First-principles data

AuCu [Pmma], gold-site palladium, 1 out of 16
functional: PET-OMat-S (machine-learned potential)
substitution energy: -0.24 eV

Mg5Rh6Sn [Cmmm], (010)-oriented surface, 13.1 Å thick film
functional: r²SCAN+D3(BJ)
E_vac − EF: 4.30 eV